Calculated properties

Pd4Au5 [I4/mmm]
functional: SevenNet-0 (machine-learned potential)
volume: 16.9 Å³ per atom

triclinic BaSbH [P1], under biaxial strain of +3% in the (010) plane, other dimensions fixed
functional: AM05
calculated band gap: 0.34 eV

rhombohedral CaTiBr6 [R-3]
functional: LC-ωPBE
calculated band gap: 7.34 eV

LiCaCl3 [Cmc21]
functional: LDA
calculated smallest direct gap: 5.137 eV

CuBC4N4 [P-43m], -2% biaxial strain in the (110) plane
functional: TM
calculated smallest direct gap: 3.402 eV

tetragonal bismuth orthoniobate [I4_1/a]
functional: r²SCAN
mean electron mass: 1.01 electron masses

trigonal Ti2Mn4Al3 [P-3m1]
functional: GGA-PBEsol
net moment: 0.33 μB per atom

Ba4Pt2AuZn [P-6m2], +2.4% biaxial strain in the (11-20) plane
functional: LDA
density of states within about 0.2 eV of the Fermi level: 0.749 states/eV per atom

Mn2Cr3GaS8 [R-3m]
functional: r²SCAN
remark: not the ground state
energy of formation: -1.06 eV per atom

V4GaC2As [P-6m2]
functional: PET-OMat-S (machine-learned potential)
shear modulus (Hill average): 113.9 GPa
Young's modulus (Hill average): 280.0 GPa
elastic constant C11: 300.3 GPa
elastic constant C12: 91.18 GPa
elastic constant C13: 122.7 GPa
elastic constant C33: 279.7 GPa

orthorhombic B3N2P [Fmm2]
functional: BEEF-vdW
median energy of the optical transitions: 4.529 eV

trigonal Nb3TiSi2Sn2 [P-3m1], P-3m1-ordered, unlike-pair fraction 20%
functional: AM05
remark: doubtful: it includes the strain energy of another functional's geometry
energy relative to the P3m1 order: 0.645 meV/atom